Calculated properties

Calculations on an Al atom (in CH4Al; bonded to H and C, and to 2 O of the surface) of reacted AlMe (turned into CH4Al (with H from the slab, on O)) on hydroxyl-terminated α-Al2O3(0001) at a bridging OH coverage of 15.3 nm⁻² (coverage 0.73 per nm²) with PBEsol ΔSCF on r²SCAN+rVV10 geometries (remark: not checked against measurements; other products may be lower) yield a core-level Al 2p3/2 binding-energy shift (relative to Al bonded to C in gaseous AlMe) of -3.56 eV.